1. O vacancy near the o-Hf$_{0.5}$Zr$_{0.5}$O$_{2}$(100)/a-Al$_{2}$O$_{3}$ interface, 0.8 Å into the orthorhombic Hf0.5Zr0.5O2 from interface 1, at a site bonded to 1 Al + 1 Hf + 1 Zr: HISS (remark: one site in one model; shallow levels aren't counted) equilibrium defect charge state for E$_{F}$ at the orthorhombic Hf$_{0.5}$Zr$_{0.5}$O$_{2}$ VBM 2 e, preferred charge state with E$_{F}$ at the bottom of the conduction band of orthorhombic Hf$_{0.5}$Zr$_{0.5}$O$_{2}$ 0.00 e